Simulation summary

When Re on Ti's site in rutile TiO2 (space group P42/mnm) (net spin 0 μB at charge +3 and 1 μB at charge +2) is calculated with HSE06 + one-dimensional multiphonon theory (remark: depends on the cell's size; the host also self-traps holes; other routes probably dominate; such values missed their lab check badly, and real capture can be far faster), the direct multiphonon capture cross-section at 300 K (hole capture at charge +2) is 3.4e-20 cm², the direct multiphonon capture cross-section at 150 K (hole capture at charge +2) is 1.9e-20 cm², the direct multiphonon capture cross-section at 450 K (hole capture at charge +2) is 6.4e-20 cm², the direct multiphonon capture coefficient at 300 K (hole capture at charge +2) is 2.4e-13 cm³/s and the activation energy of the capture cross-section near 300 K (hole capture at charge +2) is 0.04 eV.